[DFT (r2SCAN)] rutile stannic oxide [P4_2/mnm, #136]: calculated bandgap = 1.67 eV; vs lab value: band gap = 3.6 eV (tetragonal)
[HSE06@PBE] BeHgS2 [R3m]: calculated bandgap = 1.87 eV
[HSE06@PBE] SrGaGeH [P3m1]: calculated bandgap = 0.97 eV
[DFT (r2SCAN)] hexagonal WC [P-6m2], +3% biaxial strain in the (0001) plane: calculated bandgap = 0.00 eV; vs lab value: unstrained WC (P-6m2): band gap = 0 eV (a metal, no gap)